First-principles data

amorphous HfO2 with 6.7 OH per nm², reaction SiMe3Cl → SiMe3* + Cl* (SiMe3Cl = chlorotrimethylsilane), 1.19 nm² cell; ωB97M-V//r²SCAN+rVV10 (remark: not checked against measurements; one patch of a glass that a learned potential made); reaction energy before product desorption, relative to the separated reactants, with the surface annealed: -1.65 eV